DFT results

r²SCAN gives an O atom (bonded to 1 Ga and 2 Zn; 3.78 Å from the defect) at an O vacancy (charge +2; the missing O was bonded to 2 In and 1 Zn; nearest metals Zn at 2.0 Å, In at 2.5 Å, In at 2.6 Å, Zn at 2.8 Å and Zn at 3.0 Å) in amorphous InGaZnO4 (cooled at 270 K/ps) (remark: such values missed their lab check; a learned potential made the glass; includes a lasting rearrangement of the glass) a quadrupole coupling C_Q of ¹⁷O of -3.61 MHz and a field-gradient asymmetry η of 0.87.